VW3 (P4/mmm, #123) by LDA -> V/N 14.7 A^3/atom
Y2S2Se (Immm, #71) by PBEsol -> V/N 26.7 A^3/atom
AgPdZr4 (P4/mmm, #123) by HISS -> V/N 20.8 A^3/atom
Ba2Zn2SiIn (P-6m2, #187) by r2SCAN -> V/N 29.8 A^3/atom